DFT results

PET-OMat-S (machine-learned potential) gives tetragonal LaMoGeN (space group P4/nmm, No. 129) an elastic constant C11 of 149.0 GPa, an elastic constant C12 of 127.2 GPa, an elastic constant C13 of 95.15 GPa, an elastic constant C33 of 279.9 GPa and an elastic constant C44 of -52.91 GPa.
MACE-MPA-0 (machine-learned potential) gives rhombohedral MnAgF6 (space group R-3, No. 148) (remark: doubtful: the cell is unstable against strain in DFT) an elastic constant C11 of 13.70 GPa, an elastic constant C12 of 26.17 GPa, an elastic constant C13 of 19.74 GPa, an elastic constant C33 of 55.68 GPa and an elastic constant C44 of -3.20 GPa.
PET-OMat-S (machine-learned potential) predicts that cubic CuGeBi (space group F-43m, No. 216) has an elastic constant C11 of 101.4 GPa, an elastic constant C12 of 49.35 GPa and an elastic constant C44 of -4.83 GPa.
MACE-MPA-0 (machine-learned potential) predicts that tetragonal Ag2In2SnSb (space group P-4m2, No. 115) has an elastic constant C11 of 53.96 GPa, an elastic constant C12 of 44.46 GPa, an elastic constant C13 of 36.15 GPa, an elastic constant C33 of 63.24 GPa and an elastic constant C44 of -20.96 GPa.
PET-OMAD-S (machine-learned potential) gives RuRh3Pt4 (space group P4/mmm) (remark: doubtful: the cell is unstable against strain in DFT) an elastic constant C11 of 240.9 GPa, an elastic constant C12 of 356.7 GPa, an elastic constant C13 of 182.3 GPa, an elastic constant C33 of 549.8 GPa and an elastic constant C44 of 169.1 GPa.
PBEsol gives hexagonal ZrZnIn (space group P6_3/mmc, No. 194) (remark: doubtful: the cell is unstable against strain in DFT) an elastic constant C11 of 53.32 GPa, an elastic constant C12 of 198.2 GPa, an elastic constant C13 of 52.20 GPa, an elastic constant C33 of 190.2 GPa and an elastic constant C44 of 24.20 GPa.
PET-OMat-S (machine-learned potential) predicts that tetragonal SnAgSb (space group P4/nmm, No. 129) has an elastic constant C11 of 56.75 GPa, an elastic constant C12 of 35.31 GPa, an elastic constant C13 of 42.57 GPa, an elastic constant C33 of 64.79 GPa and an elastic constant C44 of -3.93 GPa.
PET-OMat-S (machine-learned potential) predicts that tetragonal YMoGe (space group P4/nmm, No. 129) has an elastic constant C11 of 122.7 GPa, an elastic constant C12 of 137.5 GPa, an elastic constant C13 of 63.00 GPa, an elastic constant C33 of 167.7 GPa and an elastic constant C44 of 59.76 GPa.
SevenNet-l3i5 (machine-learned potential) gives CaHgSe2 (space group R-3m) (remark: doubtful: the cell is unstable against strain in DFT) an elastic constant C11 of 60.77 GPa, an elastic constant C12 of 64.52 GPa, an elastic constant C13 of 41.33 GPa, an elastic constant C33 of 76.71 GPa and an elastic constant C44 of -10.25 GPa.
optB88-vdW predicts that PbZn3Se4 (space group P-43m) has an elastic constant C11 of 58.00 GPa and an elastic constant C12 of 41.02 GPa.
PBEsol gives NaIF2 (space group P63/mmc) (remark: doubtful: the cell is unstable against strain in DFT) an elastic constant C11 of 36.26 GPa, an elastic constant C12 of 13.26 GPa, an elastic constant C13 of 15.53 GPa, an elastic constant C33 of 51.92 GPa and an elastic constant C44 of -26.77 GPa.
PET-OMAD-S (machine-learned potential) gives Sn (space group Fm-3m) an elastic constant C11 of 49.64 GPa, an elastic constant C12 of 55.20 GPa and an elastic constant C44 of 11.81 GPa.
PBEsol predicts that rhombohedral FrBiBr6 (space group R-3, No. 148) has an elastic constant C11 of 17.52 GPa, an elastic constant C12 of 6.54 GPa, an elastic constant C13 of 9.80 GPa, an elastic constant C33 of 31.80 GPa and an elastic constant C44 of -0.65 GPa.
PET-OMAD-S (machine-learned potential) predicts that tetragonal Al2GeO (space group I-42d, No. 122) (remark: doubtful: the cell is unstable against strain in DFT) has an elastic constant C11 of -105.6 GPa, an elastic constant C12 of 297.1 GPa, an elastic constant C13 of 78.87 GPa, an elastic constant C33 of 151.5 GPa and an elastic constant C44 of 16.48 GPa.
PBEsol gives rhombohedral strontium tellurate (space group R-3m, No. 166) (remark: doubtful: the cell is unstable against strain in DFT) an elastic constant C11 of 157.0 GPa, an elastic constant C12 of 177.8 GPa, an elastic constant C13 of 88.07 GPa, an elastic constant C33 of 212.7 GPa and an elastic constant C44 of 97.54 GPa.
r²SCAN predicts that HfRhIrSn (space group F-43m) (remark: doubtful: the cell is unstable against strain in DFT) has an elastic constant C11 of 149.8 GPa, an elastic constant C12 of 236.2 GPa and an elastic constant C44 of 76.93 GPa.